rhombohedral CuCo3W2 [R-3m] (using the Nb2Co3Cu cell parameters) was studied in LAK, where its electronic density of states near the Fermi level (within about 0.2 eV) equals 0.629 states/eV per atom, its spin polarization near the Fermi level equals -43.44 % and its largest single-site spin moment (m_max) equals 2.071 μB.
Within PBEsol, trigonal MgHg5S3Se3 [P3m1] is found to have a formation enthalpy of -0.36 eV/atom.